Simulation summary

DD-RSH-CAM gives a carbon-for-hafnium substitution in hafnium orthosilicate (#141) a zero phonon line (hole capture at charge -1) of 5.08 eV, a relaxation energy (hole capture at charge -1) of 2.70 eV, a mean phonon energy (hole capture at charge -1) of 104 meV, a lower bound on the Huang Rhys factor (hole capture at charge -1) of 26.0, a classical barrier to nonradiative capture (hole capture at charge -1) of 0.52 eV and an emission peak if radiative (hole capture at charge -1) of 2.38 eV.
HISS predicts that an O vacancy in amorphous Sn-Zn oxide (Sn:Zn = 1:1) (remark: a learned potential made the glass; not checked against measurements; some of its traps are shallow in r2SCAN, and may ionise in a larger cell) has a standard deviation over sites of the transition level (+2/0) of 0.40 eV, a standard deviation over sites of the transition level (+2/0, after any downhill hop at each charge) of 0.34 eV and a standard deviation over sites of the transition level (+2/0, with both charges kept at one site) of 0.28 eV.
HSE06+D3(BJ)//r2SCAN+rVV10 gives 4-atom Ta nanocluster on adsorbate-free beta-Si3N4(0001) (lowest form found, unreacted with the surface) (remark: the same calculation in r2SCAN+rVV10 missed its lab check; an atom lies within the surface; the intact adatom is only metastable; rests on an intact structure that is metastable against reacting with the surface; the surface is metastable, as it has a lower form) a binding energy per atom against isolated adatoms (positive if bound) of -0.50 eV.
HISS predicts that a magnesium-for-silicon substitution complexed with a boron-for-carbon substitution in 4H-carborundum (on the quasi-cubic site of C and the quasi-cubic site of Si, net spin 2 μB at charge +1 and 1 μB at charge 0, in a metastable form at charge 0) (remark: one charge is never the lowest (negative U); such values missed their lab check) has a relaxation energy (charge +1, from the geometry of charge 0) of 0.41 eV, a Huang Rhys factor (charge +1, from the geometry of charge 0) of 7.2, an effective phonon energy (charge +1, along the +1/0 configuration coordinate) of 50 meV, a relaxation energy (charge 0, from the geometry of charge +1) of 0.39 eV, a Huang Rhys factor (charge 0, from the geometry of charge +1) of 6.7 and an effective phonon energy (charge 0, along the +1/0 configuration coordinate) of 50 meV.
rev-vdW-DF2 with HSE06 band edges gives a carbon-for-phosphorus substitution in ordered Ga0.25Al0.75P (#215) (an ordered alloy, with the pure elements as reservoirs) (remark: not checked against measurements) a formation energy with Fermi level in mid gap of 1.93 eV and a most stable charge with Fermi level in mid gap of -1 e.
r2SCAN ΔSCF on r2SCAN+rVV10 geometries gives a surface Si atom (bonded to H and 3 Si; 2.9 Å below the adsorbate-free surface's top heavy atom) beside reacted HI (split into I (on Si) and H (on Si)) on Si(100)-(2×1), with one OH and one H on each dimer, and every OH on the same side of the row (coverage 0.85 per nm²) (remark: its lab check passed, but had no case like this; the surface is metastable, as it has a lower form; other products may be lower) a core-level Si 2p3/2 binding energy (from the vacuum level of the adsorbate-free surface, calibrated to one measured line) of 103.56 eV, a core-level Si 2p3/2 binding-energy shift (relative to the substrate's own line) of -0.01 eV, an initial-state part of the Si 2p3/2 shift (relative to the substrate's own line) of -0.19 eV and a final-state (screening) part of the Si 2p3/2 shift (relative to the substrate's own line) of 0.18 eV.
HSE06-D3(BJ)//r2SCAN+rVV10 gives the reaction Zn* + PEt3(g) → Zn(PEt3)* at a top Zn atom (originally bonded to 5 F) on ZnF2(110) (1.65 nm² cell) (remark: not checked against measurements) a reaction energy of the ligand's uptake of -2.09 eV.
DFT-HSE06 predicts that a vanadium-for-lanthanum substitution in hexagonal lanthanum(III) oxide (net spin 3 μB at charge -1 and 4 μB at charge -2, in a metastable form at charge -1) (remark: it has rearranged away from the named sites; such barriers missed their lab check, and real ones can be far lower) has a classical capture barrier from the configuration-coordinate curves (electron capture at charge -1) of 0.07 eV and a Marcus capture barrier (electron capture at charge -1) of 0.07 eV.
r2SCAN with semicore states gives an O atom (bonded to 1 In and 2 Ga at 1.87 to 2.12 Å) in a-InGaO (In:Ga = 1:5) (defect-free, quenched sample 6) (remark: such values missed their lab check; a learned potential made the glass) a quadrupole coupling C_Q of ¹⁷O of 5.49 MHz.
DD-PBE0 on HSE06 geometries predicts that interstitial hydrogen complexed with a vacancy on the indium sublattice in zincblende indium(III) phosphide (#216) (charge -1, spin 1/2, about Cs symmetry, nucleus: P with 4 In at 2.56 to 2.57 Å, 4.05 Å from the atom with the most spin) has a net spin on the atom (in its Voronoi cell) of 0.043 electrons.
rev-vdW-DF2 predicts that the splitting of surface-bound NH3 into surface-bound NH2 and H on the iridium (211) surface already carrying 1.6 cyclopentadienyl ligands per square nanometer (1.82 nm² cell) (remark: this method missed its lab check on clean surfaces' barriers; any barrier to entering the layer is left out) has an energy of the transition state relative to the gas-phase reactant of -0.20 eV.
harmonic transition-state theory on optB88-vdW//rev-vdW-DF2 gives Cl–H bond scission in adsorbed HCl on Ru(0001) with a Cl precoverage of 6.9 × 10^14 cm⁻² (1.02 nm² cell) (remark: the same calculation in rev-vdW-DF2 missed its lab check on clean surfaces' barriers; any barrier to entering the layer is left out; the saddle is mainly another motion than the bond's breaking) a log10 of the reaction probability per collision from the gas (300 °C, if the layer doesn't block it) of -2.4.
RPBE on rescaled r2SCAN geometries predicts that an unsupported 1.34-nm-thick nanosheet with (001) faces, made of AlCu3 (#59) (with the a axis shorter than b, 12 atomic layers, both faces Al/Cu-terminated and cut 0.77 Å above the next Cu layer) has a density of states at the Fermi level of 0.281 states/(eV atom).
DD-r2SCAN predicts that a zirconium–oxygen divacancy in ordered Hf0.5Zr0.5O2 (#7) (on the O site with 1 Hf + 2 Zr neighbours at a mean 2.11 Å, net spin 1 μB at charge -1 and 0 μB at charge -2) (remark: one charge is never the lowest (negative U); the carrier changes its orbital on the way; the host also self-traps holes; such barriers missed their lab check, and real ones can be far lower) has a Marcus capture barrier (hole capture at charge -2) of 0.02 eV.
PW6B95-D3(BJ)//ωB97X-D3(BJ) gives the gas-phase reaction Hf(N(CH3)2)3Cp + Si(NH2)4 → Hf(N(CH3)2)3(NH2) + Si(NH2)3(cyclo[CHCHCHCHCH]) (second reactant: a molecular model of an amino group; surface modeled: silicon nitride) (remark: not checked against measurements) a reaction enthalpy at 298 K of 143.4 kJ/mol.
rev-vdW-DF2 gives the band of the symmetric C-H stretch of CH3 bonded to Si (3 modes per cell) at the reacting site before the step O-SiMe3* + ZrCl4 → O-ZrCl3* + SiMe3Cl (earlier: SiMe3(NMe2) binds at O-H and loses NMe2 as HNMe2) on hydroxylated α-cristobalite SiO2(101) (single silanols, 4.9 OH/nm²) (1.6 nm² cell) a mean length of the stretching bonds of 1.103 Å.
r2SCAN ΔSCF gives a rhenium-for-molybdenum substitution complexed with a fluorine-for-sulfur substitution in 2H-molybdenum(IV) sulfide (2H polytype, at the measured lattice, charge 0, atom: Mo with 1 F at 2.14 Å and 5 S at 2.39 to 2.41 Å, 2.1 Å from the defect) (remark: such values missed their lab check, which had only other elements) a core-level Mo 3d binding-energy shift (relative to the perfect crystal) of 0.21 eV, an initial-state part of the Mo 3d shift (relative to the perfect crystal) of 0.28 eV and a final-state (screening) part of the Mo 3d shift (relative to the perfect crystal) of -0.07 eV.
r2SCAN on r2SCAN+rVV10 geometries predicts that intact adsorbed Hf(NEtMe)4 on hydroxylated monoclinic ZrO2(-111) surface (4.5 bridging OH/nm²) (coverage 0.75 per nm²) (remark: at best metastable, as a reacted form is lower; a bond of the surface opens) has a shift of the vacuum level by the adsorbate (relative to the adsorbate-free surface) of -0.14 eV.
HSE06 ΔSCF on r2SCAN+rVV10 geometries predicts that a C atom (bonded to 2 H and 2 C; one of 2 alike) of intact adsorbed Ru(EtCp)2 on bare Ge(100) slab with p(2×2) dimer buckling (coverage 0.78 per nm²) (remark: its lab check passed, but had no case like this; partly dissociated, with a bond stretched by over 18%) has a core-level C 1s binding energy (from the vacuum level of the adsorbate-free surface, calibrated to one measured line) of 290.13 eV.
DD-RSH-CAM predicts that a rhodium-for-titanium substitution in tetragonal lead titanium oxide (#99) has a distance from the Rh atom to its nearest neighbour, O (charge -1) of 1.98 Å, a displacement of the Rh atom from the lattice site (charge -1) of 0.33 Å, a distance from the Rh atom to its nearest neighbour, O (charge -2) of 2.05 Å, a displacement of the Rh atom from the lattice site (charge -2) of 0.22 Å, a distance from the Rh atom to its nearest neighbour, O (charge -3) of 2.06 Å and a displacement of the Rh atom from the lattice site (charge -3) of 0.26 Å.
DFT-PBEsol predicts that (Sr, Ta)-codoped t-ZrO2 (P42/nmc) with dopants on 6.25% and 12.5% of cation sites, respectively (stress-free, one quasi-random Zr26Ta4Sr2O64 cell) (remark: not checked against measurements; the tetragonal cell is distorted, and is tetragonal only on average) has a shortest edge of the pseudocubic cell of 5.089 Å, a middle edge of the pseudocubic cell of 5.112 Å and a longest edge of the pseudocubic cell of 5.300 Å.
r2SCAN+rVV10//rev-vdW-DF2 gives Mo(CH3NCH2)(N(CH3)2)3 adsorbed on Mo/Si-terminated tetragonal MoSi2(110) (remark: the same calculation in rev-vdW-DF2 missed its lab check) a formation energy (against Mo(s), CH4(g), NH3(g) and H2(g)) of 6.23 eV.
LAK on r2SCAN geometries gives an O atom (bonded to 3 Ga at 1.83 to 2.05 Å) in a-GaZnO (Ga:Zn = 5:1) (defect-free, quenched sample 3) (remark: such values missed their lab check; a learned potential made the glass) a quadrupole coupling C_Q of ¹⁷O of 4.29 MHz.
ωB97M-V//ωB97X-D3(BJ) gives the product complex of the gas-phase reaction Hf(CH3O)(MeCp)2(CH3) + HOSiH2OSiH2OH → Hf(OSiH2OSiH2OH)(MeCp)2(CH3) + CH3OH (singlet; path: proton relay through the neighboring OH; second reactant: a molecular model of a pair of neighbouring silanols; surface modeled: silica) (remark: not checked against measurements) an enthalpy at 298 K relative to the separated reactants of -72.1 kJ/mol.